Within B3LYP-D4/C-PCM with 12 explicit outer waters, [As(PO4)(OH)2]2- (solvent: water) (trigonal pyramidal, singlet, ligand bound by 1 phosphoryl O; ligand, in any protonation state: phosphate) is found to have a mean As–O_phosphoryl distance of 1.830 angstrom, a mean As–OH bond distance of 1.824 angstrom, a number of solute–H···OH₂ hydrogen bonds to the outer waters of 0.00 and a number of solute–outer water hydrogen bonds with the solute as acceptor of 10.